First-principles data

Calculations on Lu3NiGa2Mg3 (P-62m) with PET-OMat-S (machine-learned potential) yield a G_H of 33.17 GPa, an isotropic Young's modulus in the Voigt–Reuss–Hill (VRH) scheme of 84.93 GPa, an elastic modulus C11 of 103.1 GPa, an elastic modulus C12 of 30.41 GPa, an elastic modulus C13 of 58.42 GPa and an elastic modulus C33 of 79.07 GPa.
With r2SCAN+D3(BJ), we obtain for LiCoCl3 (Cmc21) (in the ferromagnetic phase) a lattice parameter a of 3.648 Å, a lattice constant b of 19.06 Å, a c-axis lattice parameter of 6.048 Å, a density of 2.720 g cm⁻³ and an average nearest-neighbour interatomic distance of 2.282 Å.